Relaxed structures from a DFT study of atomic O adsorbed on Ru(0001) precovered with 1.3 hfac per nm²

They can include metastable forms and reference structures, such as a clean host or a free molecule. Learned potentials proposed many of the starting structures, and made any amorphous part.

A slab (C10F12H2O5Ru100), relaxed in rev-vdW-DF2 with the first 50 atoms held:
129
Lattice="13.5531 0 0 -6.7765 11.7373 0 0 0 25" pbc="T T F"
Ru 0 1.565 6
Ru 2.711 1.565 6
Ru 5.421 1.565 6
Ru 8.132 1.565 6
Ru 10.842 1.565 6
Ru -1.355 3.912 6
Ru 1.355 3.912 6
Ru 4.066 3.912 6
Ru 6.777 3.912 6
Ru 9.487 3.912 6
Ru -2.711 6.26 6
Ru 0 6.26 6
Ru 2.711 6.26 6
Ru 5.421 6.26 6
Ru 8.132 6.26 6
Ru -4.066 8.607 6
Ru -1.355 8.607 6
Ru 1.355 8.607 6
Ru 4.066 8.607 6
Ru 6.776 8.607 6
Ru -5.421 10.955 6
Ru -2.711 10.955 6
Ru 0 10.955 6
Ru 2.711 10.955 6
Ru 5.421 10.955 6
Ru 1.355 0.782 8.138
Ru 4.066 0.782 8.138
Ru 6.777 0.782 8.138
Ru 9.487 0.782 8.138
Ru 12.198 0.782 8.138
Ru 0 3.13 8.138
Ru 2.711 3.13 8.138
Ru 5.421 3.13 8.138
Ru 8.132 3.13 8.138
Ru 10.843 3.13 8.138
Ru -1.355 5.477 8.138
Ru 1.355 5.477 8.138
Ru 4.066 5.477 8.138
Ru 6.777 5.477 8.138
Ru 9.487 5.477 8.138
Ru -2.711 7.825 8.138
Ru 0 7.825 8.138
Ru 2.711 7.825 8.138
Ru 5.421 7.825 8.138
Ru 8.132 7.825 8.138
Ru -4.066 10.172 8.138
Ru -1.355 10.172 8.138
Ru 1.355 10.172 8.138
Ru 4.066 10.172 8.138
Ru 6.777 10.172 8.138
Ru -4.051 8.605 10.238
Ru 0.002 1.564 10.273
Ru 2.701 1.571 10.267
Ru 5.42 1.56 10.267
Ru 8.134 1.568 10.291
Ru 10.853 1.567 10.279
Ru -1.349 3.918 10.28
Ru 1.349 3.918 10.278
Ru 4.07 3.915 10.271
Ru 6.772 3.91 10.278
Ru 9.501 3.926 10.279
Ru 8.13 6.25 10.252
Ru -2.695 6.275 10.253
Ru 0.008 6.254 10.283
Ru 2.714 6.271 10.291
Ru 5.424 6.273 10.293
Ru -1.343 8.612 10.274
Ru 1.37 8.607 10.294
Ru 4.07 8.608 10.257
Ru 6.772 8.597 10.292
Ru -5.42 10.963 10.262
Ru -2.72 10.956 10.253
Ru -0.009 10.968 10.264
Ru 2.721 10.952 10.3
Ru 5.413 10.958 10.293
Ru 1.346 0.774 12.335
Ru 9.549 0.798 12.325
Ru 12.205 0.771 12.343
Ru 0.007 3.132 12.335
Ru 2.673 3.15 12.33
Ru 5.41 3.094 12.345
Ru 10.882 3.124 12.341
Ru 8.151 3.199 12.333
Ru 4.039 5.392 12.326
Ru -1.336 5.485 12.334
Ru 1.372 5.495 12.346
Ru -2.682 7.846 12.316
Ru 0.021 7.794 12.334
Ru 8.147 7.845 12.35
Ru -4.097 10.156 12.309
Ru 1.301 10.238 12.345
Ru 6.827 10.217 12.332
Ru 3.995 0.771 12.386
Ru 9.543 5.493 12.384
Ru 2.639 7.791 12.395
Ru 5.486 7.754 12.429
Ru -1.398 10.138 12.387
Ru 4.07 10.262 12.399
Ru 6.843 0.817 12.468
Ru 6.715 5.463 12.468
O 4.027 8.646 13.52
O 5.9 1.916 14.073
O 7.739 4.331 14.115
O 0.528 11.205 14.101
O 6.376 6.794 14.158
C 4.77 1.149 14.339
C -0.709 10.613 14.345
C 8.863 5.085 14.385
C 7.622 7.378 14.36
C -1.905 11.438 14.445
C 8.8 6.525 14.476
F 10.21 3.166 14.943
H -3.896 6.993 14.966
F 6.653 9.477 15.021
H -2.738 10.965 14.968
F 3.509 3.064 15.071
F 0.313 8.569 15.096
C 3.887 1.797 15.406
C 9.803 4.404 15.376
C 7.552 8.513 15.379
C -0.61 9.52 15.409
F -4.799 9.125 15.539
F 2.756 1.086 15.627
F -2.631 5.129 15.601
F -1.797 8.886 15.593
F 4.55 1.889 16.581
F 9.191 4.206 16.561
F 7.165 8.059 16.59
F -0.241 10.043 16.599

A slab (C10F12H2O5Ru100), relaxed in rev-vdW-DF2 with the first 50 atoms held:
129
Lattice="13.5531 0 0 -6.7765 11.7373 0 0 0 25" pbc="T T F"
Ru 0 1.565 6
Ru 2.711 1.565 6
Ru 5.421 1.565 6
Ru 8.132 1.565 6
Ru 10.842 1.565 6
Ru -1.355 3.912 6
Ru 1.355 3.912 6
Ru 4.066 3.912 6
Ru 6.777 3.912 6
Ru 9.487 3.912 6
Ru -2.711 6.26 6
Ru 0 6.26 6
Ru 2.711 6.26 6
Ru 5.421 6.26 6
Ru 8.132 6.26 6
Ru -4.066 8.607 6
Ru -1.355 8.607 6
Ru 1.355 8.607 6
Ru 4.066 8.607 6
Ru 6.776 8.607 6
Ru -5.421 10.955 6
Ru -2.711 10.955 6
Ru 0 10.955 6
Ru 2.711 10.955 6
Ru 5.421 10.955 6
Ru 1.355 0.782 8.138
Ru 4.066 0.782 8.138
Ru 6.777 0.782 8.138
Ru 9.487 0.782 8.138
Ru 12.198 0.782 8.138
Ru 0 3.13 8.138
Ru 2.711 3.13 8.138
Ru 5.421 3.13 8.138
Ru 8.132 3.13 8.138
Ru 10.843 3.13 8.138
Ru -1.355 5.477 8.138
Ru 1.355 5.477 8.138
Ru 4.066 5.477 8.138
Ru 6.777 5.477 8.138
Ru 9.487 5.477 8.138
Ru -2.711 7.825 8.138
Ru 0 7.825 8.138
Ru 2.711 7.825 8.138
Ru 5.421 7.825 8.138
Ru 8.132 7.825 8.138
Ru -4.066 10.172 8.138
Ru -1.355 10.172 8.138
Ru 1.355 10.172 8.138
Ru 4.066 10.172 8.138
Ru 6.777 10.172 8.138
Ru 5.414 1.561 10.247
Ru 5.428 10.945 10.226
Ru 10.848 1.543 10.297
Ru -0.008 1.555 10.287
Ru 2.712 1.571 10.262
Ru 8.125 1.576 10.264
Ru -1.345 3.914 10.274
Ru 1.367 3.914 10.283
Ru 4.065 3.917 10.27
Ru 6.774 3.909 10.267
Ru 9.479 3.919 10.284
Ru -2.696 6.266 10.266
Ru 0.002 6.26 10.273
Ru 2.707 6.258 10.286
Ru 5.424 6.254 10.274
Ru 8.124 6.258 10.281
Ru -4.065 8.603 10.267
Ru -1.348 8.621 10.252
Ru 1.36 8.599 10.28
Ru 4.075 8.619 10.3
Ru 6.771 8.623 10.302
Ru -5.43 10.94 10.289
Ru -2.716 10.95 10.262
Ru 0.009 10.954 10.264
Ru 2.723 10.95 10.298
Ru 1.414 0.806 12.326
Ru 4.032 0.758 12.316
Ru 9.424 0.838 12.348
Ru 0.006 3.054 12.329
Ru 2.709 3.112 12.335
Ru 10.907 3.079 12.31
Ru 4.027 5.49 12.333
Ru 9.562 5.504 12.334
Ru 5.434 7.743 12.331
Ru 2.758 7.858 12.341
Ru 8.112 7.852 12.336
Ru 1.379 10.148 12.334
Ru -4.075 10.173 12.335
Ru -1.366 10.214 12.321
Ru 6.741 0.743 12.384
Ru 12.209 0.846 12.402
Ru 5.362 3.119 12.393
Ru 8.202 3.159 12.449
Ru -1.351 5.407 12.438
Ru 1.352 5.442 12.367
Ru 6.817 5.471 12.356
Ru -2.71 7.882 12.378
Ru 0.019 7.881 12.411
Ru 3.999 10.132 12.404
Ru 6.858 10.125 12.413
O 5.426 10.947 13.527
O 8.656 1.86 14.093
O 7.268 4.291 14.071
O 0.055 5.617 14.055
O -2.759 5.662 14.081
C 7.42 1.267 14.34
C 6.128 3.539 14.336
C -2.641 7.028 14.331
C 6.219 2.091 14.436
C -0.022 6.975 14.352
C -1.317 7.631 14.454
H 5.392 1.617 14.968
F 4.832 5.451 15.019
F 8.619 7.205 15.032
H -1.299 8.579 14.995
F 2.272 7.105 15.076
F 1.778 11.086 15.193
C 7.54 0.212 15.435
C 5.24 4.2 15.389
C 0.979 7.335 15.449
C -3.646 7.489 15.386
F 4.124 3.475 15.635
F -3.573 8.824 15.605
F -0.381 11.228 15.571
F 0.888 8.63 15.811
F 0.757 6.58 16.55
F 7.792 0.79 16.633
F 5.905 4.343 16.555
F -3.425 6.868 16.566

A slab (C10F12H2O5Ru100), relaxed in rev-vdW-DF2 with the first 50 atoms held:
129
Lattice="13.5531 0 0 -6.7765 11.7373 0 0 0 25" pbc="T T F"
Ru 0 1.565 6
Ru 2.711 1.565 6
Ru 5.421 1.565 6
Ru 8.132 1.565 6
Ru 10.842 1.565 6
Ru -1.355 3.912 6
Ru 1.355 3.912 6
Ru 4.066 3.912 6
Ru 6.777 3.912 6
Ru 9.487 3.912 6
Ru -2.711 6.26 6
Ru 0 6.26 6
Ru 2.711 6.26 6
Ru 5.421 6.26 6
Ru 8.132 6.26 6
Ru -4.066 8.607 6
Ru -1.355 8.607 6
Ru 1.355 8.607 6
Ru 4.066 8.607 6
Ru 6.776 8.607 6
Ru -5.421 10.955 6
Ru -2.711 10.955 6
Ru 0 10.955 6
Ru 2.711 10.955 6
Ru 5.421 10.955 6
Ru 1.355 0.782 8.138
Ru 4.066 0.782 8.138
Ru 6.777 0.782 8.138
Ru 9.487 0.782 8.138
Ru 12.198 0.782 8.138
Ru 0 3.13 8.138
Ru 2.711 3.13 8.138
Ru 5.421 3.13 8.138
Ru 8.132 3.13 8.138
Ru 10.843 3.13 8.138
Ru -1.355 5.477 8.138
Ru 1.355 5.477 8.138
Ru 4.066 5.477 8.138
Ru 6.777 5.477 8.138
Ru 9.487 5.477 8.138
Ru -2.711 7.825 8.138
Ru 0 7.825 8.138
Ru 2.711 7.825 8.138
Ru 5.421 7.825 8.138
Ru 8.132 7.825 8.138
Ru -4.066 10.172 8.138
Ru -1.355 10.172 8.138
Ru 1.355 10.172 8.138
Ru 4.066 10.172 8.138
Ru 6.777 10.172 8.138
Ru 5.413 1.563 10.244
Ru -2.715 6.258 10.245
Ru 5.433 10.955 10.227
Ru -0.006 1.556 10.296
Ru 2.717 1.575 10.269
Ru 8.123 1.577 10.261
Ru 10.856 1.557 10.296
Ru -1.341 3.915 10.27
Ru 1.367 3.917 10.282
Ru 4.066 3.92 10.268
Ru 6.779 3.909 10.268
Ru 9.487 3.908 10.269
Ru 0.006 6.267 10.269
Ru 2.709 6.261 10.29
Ru 5.427 6.258 10.274
Ru 8.119 6.266 10.274
Ru -4.061 8.611 10.266
Ru -1.35 8.604 10.272
Ru 1.36 8.602 10.289
Ru 4.077 8.62 10.291
Ru 6.785 8.624 10.29
Ru -5.435 10.951 10.298
Ru -2.705 10.955 10.27
Ru -0.004 10.957 10.281
Ru 2.734 10.96 10.296
Ru 1.422 0.821 12.332
Ru 4.046 0.752 12.318
Ru 9.436 0.855 12.341
Ru 0.01 3.09 12.337
Ru 2.708 3.135 12.333
Ru 10.905 3.136 12.324
Ru 4.047 5.5 12.333
Ru 9.499 5.492 12.301
Ru 5.447 7.755 12.328
Ru 8.133 7.845 12.337
Ru 2.791 7.873 12.335
Ru -4.097 10.186 12.331
Ru 1.425 10.184 12.328
Ru 6.742 0.758 12.381
Ru 12.214 0.871 12.406
Ru 5.363 3.12 12.385
Ru -1.387 5.447 12.389
Ru 1.377 5.506 12.37
Ru 6.801 5.481 12.368
Ru -2.76 7.808 12.386
Ru 0.07 7.863 12.449
Ru 4.024 10.145 12.398
Ru 6.862 10.13 12.412
Ru -1.335 10.154 12.36
Ru 8.22 3.159 12.469
O 5.439 10.967 13.527
O 8.665 1.824 14.104
O 7.254 4.268 14.074
O 0.558 6.51 14.079
O -0.855 8.95 14.077
C 7.427 1.228 14.346
C 6.121 3.5 14.337
C -0.672 5.914 14.339
C -1.986 8.182 14.336
C 6.23 2.052 14.445
C -1.874 6.732 14.44
H 5.397 1.576 14.966
F 4.835 5.408 15.05
H -2.7 6.254 14.971
F 1.544 10.813 14.977
F 0.356 3.868 15.08
F -3.233 10.094 15.098
C 7.541 0.125 15.399
C 5.229 4.147 15.396
C -0.56 4.824 15.405
C -2.867 8.819 15.411
F 4.107 3.425 15.62
F -1.742 4.196 15.611
F -4.005 8.112 15.614
F -0.438 11.356 15.735
F 8.123 0.597 16.522
F 5.888 4.26 16.572
F -0.165 5.352 16.586
F -2.21 8.884 16.591

A slab (C10F12H2O5Ru100), relaxed in rev-vdW-DF2 with the first 50 atoms held:
129
Lattice="13.5531 0 0 -6.7765 11.7373 0 0 0 25" pbc="T T F"
Ru 0 1.565 6
Ru 2.711 1.565 6
Ru 5.421 1.565 6
Ru 8.132 1.565 6
Ru 10.842 1.565 6
Ru -1.355 3.912 6
Ru 1.355 3.912 6
Ru 4.066 3.912 6
Ru 6.777 3.912 6
Ru 9.487 3.912 6
Ru -2.711 6.26 6
Ru 0 6.26 6
Ru 2.711 6.26 6
Ru 5.421 6.26 6
Ru 8.132 6.26 6
Ru -4.066 8.607 6
Ru -1.355 8.607 6
Ru 1.355 8.607 6
Ru 4.066 8.607 6
Ru 6.776 8.607 6
Ru -5.421 10.955 6
Ru -2.711 10.955 6
Ru 0 10.955 6
Ru 2.711 10.955 6
Ru 5.421 10.955 6
Ru 1.355 0.782 8.138
Ru 4.066 0.782 8.138
Ru 6.777 0.782 8.138
Ru 9.487 0.782 8.138
Ru 12.198 0.782 8.138
Ru 0 3.13 8.138
Ru 2.711 3.13 8.138
Ru 5.421 3.13 8.138
Ru 8.132 3.13 8.138
Ru 10.843 3.13 8.138
Ru -1.355 5.477 8.138
Ru 1.355 5.477 8.138
Ru 4.066 5.477 8.138
Ru 6.777 5.477 8.138
Ru 9.487 5.477 8.138
Ru -2.711 7.825 8.138
Ru 0 7.825 8.138
Ru 2.711 7.825 8.138
Ru 5.421 7.825 8.138
Ru 8.132 7.825 8.138
Ru -4.066 10.172 8.138
Ru -1.355 10.172 8.138
Ru 1.355 10.172 8.138
Ru 4.066 10.172 8.138
Ru 6.777 10.172 8.138
Ru 0.001 6.27 10.242
Ru -2.711 10.953 10.234
Ru 5.434 10.958 10.245
Ru 0.006 1.577 10.282
Ru 2.731 1.565 10.294
Ru 5.417 1.563 10.295
Ru 8.146 1.567 10.276
Ru 10.853 1.576 10.257
Ru -1.345 3.915 10.269
Ru 1.351 3.915 10.271
Ru 4.075 3.907 10.289
Ru 6.778 3.909 10.288
Ru 9.487 3.904 10.284
Ru -2.723 6.248 10.265
Ru 2.718 6.256 10.287
Ru 5.431 6.257 10.296
Ru 8.123 6.257 10.281
Ru -4.071 8.613 10.287
Ru -1.353 8.622 10.274
Ru 1.366 8.603 10.262
Ru 4.073 8.612 10.28
Ru 6.773 8.6 10.273
Ru -5.406 10.934 10.294
Ru -0.012 10.955 10.289
Ru 2.708 10.953 10.253
Ru 12.237 0.735 12.302
Ru 1.311 0.751 12.314
Ru 5.417 3.102 12.341
Ru 8.138 3.142 12.344
Ru 4.087 5.488 12.34
Ru 6.785 5.467 12.344
Ru 9.453 5.493 12.334
Ru -2.717 7.769 12.321
Ru 5.446 7.806 12.343
Ru 8.14 7.827 12.341
Ru -0.061 7.851 12.308
Ru 6.805 10.167 12.336
Ru 6.841 0.771 12.354
Ru 9.517 0.79 12.366
Ru 4.065 0.862 12.403
Ru 2.706 3.093 12.371
Ru 10.894 3.128 12.358
Ru -1.367 5.536 12.372
Ru 1.357 5.522 12.386
Ru 2.694 7.869 12.353
Ru -4.154 10.114 12.41
Ru -1.33 10.104 12.387
Ru 1.286 10.128 12.428
Ru 4.093 10.177 12.368
Ru 0.015 3.056 12.462
O -2.728 10.959 13.517
O -1.391 3.346 14.09
O 1.437 3.313 14.089
O 2.288 9.055 14.12
O 0.869 11.544 14.106
C -1.279 4.713 14.332
C 1.345 4.677 14.343
C 8.881 0.369 14.371
C 0.045 5.322 14.44
C 3.407 9.833 14.363
C 3.294 11.28 14.464
F 3.667 4.96 14.946
H 10.917 0.029 14.953
F 7.987 2.529 14.969
H 0.057 6.284 14.956
F 4.775 7.947 14.978
F 9.986 4.914 15.054
C 8.782 1.492 15.4
C 2.371 5.129 15.381
C -2.273 5.186 15.392
C 4.351 9.19 15.376
F -2.188 6.521 15.606
F 5.459 9.935 15.588
F 9.985 2.014 15.706
F 2.233 6.43 15.702
F 8.219 1.042 16.543
F 2.261 4.404 16.513
F -2.045 4.568 16.573
F 3.738 9.015 16.567
